## P2TeO8 [Pnnm], started as P21/c
LDA results
remark: doubtful: it includes the strain energy of another functional's geometry
structural energy difference relative to the Pnnm form: -0.07 meV per atom

## MnS2 [Pa-3]
MACE-MPA-0 (machine-learned potential) results
structural energy difference relative to the Pnnm form: 35.69 meV per atom